DFT results

## Y2Ni2Au (Cmmm)
r2SCAN results
DOS near EF (about ±0.4 eV): 0.712 states/eV per atom

## GdLuO3 (P-3m1), (2,2) superlattice
MACE-MPA-0 (machine-learned potential) results
average volume per atom: 14 A^3/atom

## C15 HfCr2
LDA+SOC results
DOS near EF (about ±0.4 eV): 0.754 states/eV per atom

## In2SeS, sheet, two layers, turned 180°, S over Se
r2SCAN+rVV10 results
remark: doubtful
valence band maximum below the vacuum level: 6.1 eV

## CuPtCo2O4 (P2/m), (1,1) superlattice
r2SCAN results
computed energy gap: 0.0 eV

## In2Te (C2/m)
MS-PBEl results
computed energy gap: 0.0 eV

## In8BiSb (P-3m1), (2,2) superlattice
MACE-MPA-0 (machine-learned potential) results
formation energy per atom: 0.0 eV per atom

## Pb2Sn2TeSSe2 (Cm), 2 + 2 superlattice
rev-vdW-DF2 results
hole eff. mass (directional harmonic avg.): 0.174 m₀

## Mg2CoZn3 (R-3m)
HSE06 results
DOS near EF (about ±0.4 eV): 0.378 states/eV per atom

## BaPdRuSiGe (C222), (1,1) superlattice
r2SCAN results
formation energy per atom: -0.7 eV per atom

## Ti4Zn2ON (C2/m), (2,2) superlattice
SevenNet-0 (machine-learned potential) results
bulk elastic modulus: 148 GPa

## TaNbAu6Zn4 (P4/mmm), 2 + 2 superlattice
r2SCAN results
density: 14.61 g cm⁻³
average nearest-neighbor distance: 2.775 angstrom
unit-cell edge length a: 2.961 angstrom
c-axis lattice parameter: 44.52 angstrom
mean interatomic distance between niobium and its 12 nearest neighbouring atoms: 2.912 angstrom
mean interatomic distance between tantalum and its 12 nearest neighbouring atoms: 2.905 angstrom